the elementary step Al(CH3)Cl2* + * → AlCl2* + CH3* on Al-terminated Ni2Al3(10-11) was studied in optB88-vdW//rev-vdW-DF2 (remark: this method puts whole depositions too far uphill), where its reaction energy (each species adsorbed separately) equals 0.32 eV.
the step in which adsorbed CHC(O)O and adsorbed O react to give adsorbed CC(O)O and adsorbed OH on Rh(100) was studied in rev-vdW-DF2 (remark: not checked against measurements), where its reaction energy (each species adsorbed separately) equals 0.03 eV.
The reaction La-O + HCl → La-Cl + H-O of one molecule with one La-O bond in a-La2Hf2O7 (at one 2.41 Å bond picked for a low transition state and for a low product, with the attacked La bonded to 6 O, and the leaving O to 1 Hf and 2 La at angles of 86° and 117° to the bond) was studied in r²SCAN on r²SCAN+rVV10 geometries (remark: the same calculation in r2SCAN+rVV10 missed its lab check on reaction energies; a learned potential made the glass; other bonds change too; the search is unsure in glasses with a metal; the molecule falls apart with no barrier; the attacked bond doesn't fully break; the energy may include a settling of the glass), where its reaction energy (from the free gas and the empty glass, negative if favourable) equals -1.99 eV.
Within RPBE//rev-vdW-DF2, the reaction Ta(CH2)(CH3)* → Ta(CH3)* + CH2* on N-terminated ε-TaN(10-11) (remark: this method puts whole depositions too far uphill) is found to have a reaction energy (each species adsorbed separately) of -0.07 eV.
the reaction N2H4* → 2 NH2* on Ru(10-15) precovered with 1.8 (EtCp) per nm² (1.69 nm² cell) was studied in optB88-vdW//rev-vdW-DF2 (remark: not checked against measurements), where its reaction energy (each species adsorbed separately) equals -2.61 eV.
the reaction Ni(tmeda)Cl* → NiCl* + tmeda* on Ni/Si-terminated NiSi(010) (axes b < a < c) (tmeda: tetramethylethylenediamine) was studied in rev-vdW-DF2 (remark: this method puts whole depositions too far uphill), where its reaction energy (each species adsorbed separately) equals -0.15 eV.
Within rev-vdW-DF2, the step in which adsorbed HCOOH and adsorbed Br react to give adsorbed HCOO and adsorbed HBr on W(110) (remark: not checked against measurements) is found to have a reaction energy (each species adsorbed separately) of 1.41 eV.
Within rev-vdW-DF2, Pt(CH2CHCH2)2(a) → Pt(CH2CHCH2)(CH2CCH2)(a) + H(a) on the Pt(111) facet (remark: this method puts whole depositions too far uphill) is found to have a reaction energy (each species adsorbed separately) of 0.01 eV.
Within rev-vdW-DF2, the dissociation of adsorbed HCl into adsorbed Cl and H on the Si-terminated Mo3Si(110) surface precovered with 8.9 C per nm² (1.35 nm² cell) (remark: not checked against measurements; the surface itself rearranges; may include a further rebuilding of the surface) is found to have a reaction energy (each species adsorbed separately) of -1.70 eV.
the reaction SiI3CH3* → CH3* + SiI3* on Mo/Si-terminated tetragonal MoSi2(110) was studied in RPBE//rev-vdW-DF2 (remark: not checked against measurements), where its reaction energy (each species adsorbed separately) equals 0.32 eV.
The ligand transfer F* + SiHCl(CH3)2 → Cl* + SiHF(CH3)2, which hands Cl to the added Zn atom (originally bonded to 5 F) on ZnF2(110) with one added ZnF2 unit (1.65 nm² cell) was studied in rev-vdW-DF2//r²SCAN+rVV10 (remark: not checked against measurements; the product has a lower form), where its reaction energy (from the most strongly bound state found to the separated products) equals 1.05 eV.
The reaction AsH3(g) → AsH2* + H* (dissociative adsorption; AsH2 goes to the Al rest atom and H to the Al adatom) at an adatom and the nearest rest atom (bare Al and bare Al) on clean Al-adatom-reconstructed AlN(0001)-2×2 (1.00 nm² cell) was studied in r²SCAN+rVV10 (remark: not checked against measurements; one fragment hasn't reached its own site; other bonds change too), where its reaction energy (from the separated reactants to the product) equals -2.17 eV.
The reaction W-O + H2 → W-H + H-O of one molecule with one W-O bond in a-WO3 (at one 2.02 Å bond picked as typical, with the attacked W bonded to 5 O, and the leaving O to 2 W at an angle of 170° to the bond) was studied in PBE0-D3(BJ) on r²SCAN+rVV10 geometries (remark: the same calculation in r2SCAN+rVV10 missed its lab check on reaction energies; a learned potential made the glass; other bonds change too; its cells are open ones, with large voids; the search is unsure in glasses with a metal; reducing the cations instead may be far more favourable; the attacked bond doesn't fully break), where its reaction energy (from the free gas and the empty glass, negative if favourable) equals 0.62 eV.
CH3CH(CH2)CH3* → CH3C(CH2)CH3* + H* on Al-terminated θ-CuAl2(001) with 8.2 N/nm² preadsorbed (1.46 nm² cell) was studied in RPBE//rev-vdW-DF2 (remark: not checked against measurements; the surface itself rearranges; the layer rearranges into a higher form than its reference, and a lower one may exist; the layer rearranges into a lower form than its reference; the layer has a lower arrangement that the search missed; the search may have missed a lower arrangement of the layer; may include a further rebuilding of the surface), where its reaction energy (each species adsorbed separately) equals 0.26 eV.
The reaction In-O + HBr → In-Br + H-O of one molecule with one In-O bond in a-In2O3 (mean over 3 typical bonds) was studied in r²SCAN+rVV10 (remark: this method missed its lab check on reaction energies; a learned potential made the glass; the search is unsure in glasses with a metal; many such bonds gave no path; at some sites the attacked bond doesn't fully break; at some sites the energy may include a settling of the glass; at some sites the gap nearly closes, so one determinant may be unreliable), where its reaction energy (from the free gas and the empty glass, negative if favourable) equals 1.37 eV.
Si3H8* → SiH3SiHSiH3* + H* on the Si-terminated NiSi2(111) surface with 5.2 CH2CHCH2/nm² preadsorbed (1.15 nm² cell) was studied in optB88-vdW//rev-vdW-DF2 (remark: not checked against measurements; the surface itself rearranges; the layer has a lower arrangement that the search missed; the search may have missed a lower arrangement of the layer), where its reaction energy (each species adsorbed separately) equals 0.42 eV.